A Gd dopant on an Y site (Gd_Y) in rhombohedral yttrium oxyfluoride (R-3m, No. 166) was studied in G0W0 from r2SCAN + r2SCAN relaxation energies (remark: the carriers may be the host's own; a charge may not be stable; the host's gap may be too narrow; the carriers probably lie mostly on the host's atoms; not converged with the cell's size; not checked against measurements; 4f levels left out), where its (−1/−2) defect level above the top of the valence band equals 6.93 eV. Within DFT-r2SCAN, a F–F defect pair (F_O–F_O) in corundum (alumina) (most stable configuration of each charge state) (remark: the pair may not be bound; its two charges lie on unlike sites or axes; not checked against measurements) is found to have a (+2/0) defect level above the top of the valence band of 5.88 eV, a pressure coefficient of ε(+2/0) − EV of 19 meV/GPa and a d[EC − ε(+2/0)]/dP of 30 meV/GPa. Within DFT-HSE06, Re on Si's site in α-quartz SiO2 (P3221) (remark: spin-orbit coupling matters here, and is left out; less sure for a partly filled d or f shell; the host's gap may be too narrow) is found to have a (+2/+1) defect level above the top of the valence band of 1.56 eV, a (+2/+1) defect level below the bottom of the conduction band of 6.26 eV, a (+1/0) defect level above the top of the valence band of 3.87 eV, a donor ionization energy (+1/0) of 3.96 eV, an acceptor ionization energy (0/−1) of 5.85 eV and a (0/−1) defect level below the bottom of the conduction band of 1.98 eV. Within r2SCAN+rVV10 with spin–orbit coupling, In-for-Sn substitution in suspended single-layer SnSe with puckered (phosphorene-like) structure (remark: such values missed their lab check) is found to have a (+1/−1) defect level above the top of the valence band of 0.49 eV, a (+1/−1) defect level below the bottom of the conduction band of 0.81 eV and a Fermi-level position of the +1/-1 charge-state transition, with the vacuum level as zero of -4.15 eV. A F dopant on an O site (F_O) in o-hafnium oxide (Pca2_1, No. 29) (O site in a shell of 3 Hf, mean radius 2.10 Å, charge states 0 and -1 with net moments of 1 μB and 0 μB respectively, the 0 state being metastable) was studied in DD-r2SCAN (remark: one charge is never the lowest (negative U)), where its acceptor ionization energy (0/−1) equals 5.87 eV and its (0/−1) defect level below the bottom of the conduction band equals 1.01 eV. Within DFT-HSE06, a Se dopant on a N site (Se_N) in sinoite (disilicon dinitride oxide) (remark: the host's gap may be too narrow; this method missed its lab check) is found to have a (+1/−1) defect level above the top of the valence band of 4.24 eV, a (+1/−1) defect level below the bottom of the conduction band of 2.36 eV, a (−1/−3) defect level above the top of the valence band of 5.76 eV and a (−1/−3) defect level below the bottom of the conduction band of 0.83 eV. W on Pb's site in tetragonal PbTiO3 (P4mm) was studied in r2SCAN with HSE06 band edges (remark: spin-orbit coupling matters here, and is left out; less sure for a partly filled d or f shell; the host's gap is unsure), where its (+4/+3) defect level above the top of the valence band equals 1.00 eV, its (+4/+3) defect level below the bottom of the conduction band equals 2.06 eV, its (+3/+2) defect level above the top of the valence band equals 2.00 eV and its (+3/+2) defect level below the bottom of the conduction band equals 1.05 eV. Within r2SCAN with HSE06 band edges, a H dopant on a N site (H_N) in Al7GaN8 (Cm, No. 8) (ordered alloy, Wyckoff position 4b coordinated by 3 Al and 1 Ga atoms at 1.90 Å on average) (remark: a charge may not be stable; the host's gap may be too narrow) is found to have a (−1/−2) defect level above the top of the valence band of 5.19 eV and a (−1/−2) defect level below the bottom of the conduction band of 0.04 eV. Within DFT-r2SCAN, a Pt dopant on a Si site (Pt_Si) in zinc blende SiGe (F-43m, No. 216) (atomically ordered alloy, global-minimum geometry for each charge state q) (remark: the same atoms are lower as another defect; the spin is unsure; not checked against measurements) is found to have an acceptor ionization energy (0/−1) of 0.61 eV, a pressure coefficient of ε(0/-1) − EV of 3 meV/GPa and a d[EC − ε(0/-1)]/dP of -21 meV/GPa. Within DD-r2SCAN, a F–vacancy defect pair (F_O–v_O) in tetragonal germanium dioxide (most stable configuration of each charge state) (remark: the pair may not be bound; its two charges lie on unlike sites or axes; not checked against measurements) is found to have a (+3/+1) defect level above the top of the valence band of 2.81 eV, a pressure coefficient of ε(+3/+1) − EV of -7 meV/GPa and a d[EC − ε(+3/+1)]/dP of 59 meV/GPa. A Cu dopant on a Sn site (Cu_Sn) in rutile tin dioxide (P4_2/mnm, No. 136) (most stable configuration of each charge state) was studied in DD-r2SCAN (remark: the spin is unsure; not checked against measurements), where its acceptor ionization energy (0/−1) equals 1.40 eV, its pressure coefficient of ε(0/-1) − EV equals -3 meV/GPa and its d[EC − ε(0/-1)]/dP equals 57 meV/GPa. Within DFT-HSE06, interstitial C in Dy2O3 (Ia-3) (remark: a lower state may be missing; the host's gap may be too narrow; this method missed its lab check; 4f levels left out) is found to have a (−1/−2) defect level above the top of the valence band of 4.60 eV and a (−1/−2) defect level below the bottom of the conduction band of 0.88 eV. Within r2SCAN+rVV10 on r2SCAN geometries, an extra Al atom in amorphous silicon oxycarbide with 9% C and no H (mean over cells' lowest sites) (remark: not checked against measurements; the glass is a bond-switching model) is found to have a (+3/+1) defect level above the top of the valence band of 1.37 eV and a (+1/0) defect level above the top of the valence band of 2.81 eV. Within DD-PBE0 on r2SCAN geometries, Pb_i in CDO (SiCOH), CH3/Si = 2/3 (ground-state site in each structural model, averaged over models) (remark: not checked against measurements; the glass is a bond-switching model) is found to have a (+2/+1) defect level above the top of the valence band of 4.19 eV and a (+1/0) defect level above the top of the valence band of 5.88 eV. Within DFT-HSE06, interstitial oxygen in amorphous gallium zinc oxide (Ga:Zn = 5:1) (where at net charge 0 the defect is a peroxide dumbbell, its two O ends bound to Ga at 2.06/2.07 Å and 1.93/2.06 Å respectively) (remark: a learned potential made the glass; not checked against measurements, and a related check on crystals missed; one site in one model) is found to have a (0/−2) defect level above the top of the valence band of 1.71 eV. Sb adatom on free-standing monolayer phosphorene was studied in DFT-HSE06 (remark: such values missed their lab check), where its (+1/0) defect level above the top of the valence band equals 0.72 eV, its donor ionization energy (+1/0) equals 0.88 eV, its Fermi-level position of the +1/0 charge-state transition, with the vacuum level as zero equals -4.74 eV, its acceptor ionization energy (0/−1) equals 1.48 eV, its (0/−1) defect level below the bottom of the conduction band equals 0.11 eV and its Fermi-level position of the 0/-1 charge-state transition, with the vacuum level as zero equals -3.97 eV. Within DFT-HSE06, a P dopant on a N site (P_N) in w-aluminum nitride (most stable configuration of each charge state) (remark: not checked against measurements) is found to have a (+2/+1) defect level above the top of the valence band of 0.59 eV, a pressure coefficient of ε(+2/+1) − EV of 3 meV/GPa and a d[EC − ε(+2/+1)]/dP of 41 meV/GPa. Ru on Zr's site in ZrO2 (Pca21) was studied in DFT-HSE06 (remark: less sure for a partly filled d or f shell; the host's gap may be too narrow), where its (+2/+1) defect level above the top of the valence band equals 0.81 eV, its (+2/+1) defect level below the bottom of the conduction band equals 4.72 eV, its (+1/0) defect level above the top of the valence band equals 1.98 eV, its donor ionization energy (+1/0) equals 3.55 eV, its acceptor ionization energy (0/−1) equals 2.72 eV and its (0/−1) defect level below the bottom of the conduction band equals 2.80 eV. Within r2SCAN+rVV10 on r2SCAN geometries, an extra Mo atom in amorphous Nb2O5 (mean over cells' lowest sites) (remark: not checked against measurements; a learned potential made the glass) is found to have a (+6/+5) defect level above the top of the valence band of 1.86 eV, a (+5/+1) defect level above the top of the valence band of 2.60 eV and a (+1/0) defect level above the top of the valence band of 2.89 eV. Within r2SCAN with HSE06 band edges + a hydrogenic model with r2SCAN's band mass, interstitial B in alpha-Ga2O3 (R-3c) (remark: a lower state may be missing; the host's gap may be too narrow) is found to have a (+1/0) defect level above the top of the valence band of 4.62 eV and a donor ionization energy (+1/0) of 0.02 eV. Within DFT-HSE06, F_Se defect in a free-standing 2H-WSe2 monolayer (remark: such values missed their lab check) is found to have a (+1/0) defect level above the top of the valence band of 0.90 eV, a donor ionization energy (+1/0) of 1.18 eV and a Fermi-level position of the +1/0 charge-state transition, with the vacuum level as zero of -4.58 eV. interstitial La in amorphous Al2SiO5 (ground-state site in each structural model, averaged over models) was studied in r2SCAN+rVV10 on r2SCAN geometries (remark: not checked against measurements; a learned potential made the glass; a charge between them is left out, as it didn't stay on the guest), where its (+3/+1) defect level above the top of the valence band equals 3.18 eV. vanadium on Zr's site in free-standing monolayer 1T-ZrSe2 was studied in dielectric-dependent range-separated hybrid r2SCAN (remark: such values missed their lab check), where its (−1/−2) defect level above the top of the valence band equals 1.48 eV, its (−1/−2) defect level below the bottom of the conduction band equals 0.34 eV and its Fermi-level position of the -1/-2 charge-state transition, with the vacuum level as zero equals -5.02 eV. A Ta interstitial (Ta_i) in fluorite calcium fluoride was studied in r2SCAN with HSE06 band edges (remark: a lower state may be missing; spin-orbit coupling matters here, and is left out; less sure for a partly filled d or f shell; an unsure finite-size correction; the host's gap may be too narrow), where its (+4/+3) defect level above the top of the valence band equals 3.32 eV, its (+4/+3) defect level below the bottom of the conduction band equals 6.12 eV, its (+3/+2) defect level above the top of the valence band equals 5.71 eV, its (+3/+2) defect level below the bottom of the conduction band equals 3.74 eV, its (+2/+1) defect level above the top of the valence band equals 6.61 eV and its (+2/+1) defect level below the bottom of the conduction band equals 2.83 eV.